- a-SiO2 (4.1 F/nm²), etch step (*O)2SiF2 + HF(g) + HF(g) → (*O)SiF3 + *OH + HF(g) (HF breaking the Si-O back bond, with a second HF as the proton's relay; once the site has reacted with 1 HF), 1.45 nm² slab cell, reaction at the Si with starting bonds of 1.56 and 1.57 Å to F and 1.60 and 1.60 Å to O, of which the 1.60 Å one is cleaved: transition-state theory on rev-vdW-DF2//r2SCAN+rVV10 (remark: r2SCAN+rVV10 missed its lab check on barriers; a higher saddle may lie on the way; one patch of a glass that a learned potential made; one site of one small amorphous model; the surface is metastable, as it has a lower form) log10 of the forward rate constant (s⁻¹) at 25 °C, starting from the adsorbed reactant 0.0, log10 of the forward rate constant (s⁻¹) at 250 °C, starting from the adsorbed reactant 5.0, log10 of the forward rate constant (s⁻¹) at 600 °C, starting from the adsorbed reactant 7.6